{"formula": "Gd₂CN₂O₂", "sg": "No. 164", "case": "(0001) plane strained biaxially by -1.6%", "xc": "vdW-DF2", "largest atomic spin magnetic moment [μ_B]": 6.752}
{"formula": "K2H4CoTe2O10", "sg": "P-1", "xc": "HSE06", "largest atomic spin magnetic moment [μ_B]": 0.873, "median optical transition energy E_med [eV]": 4.568}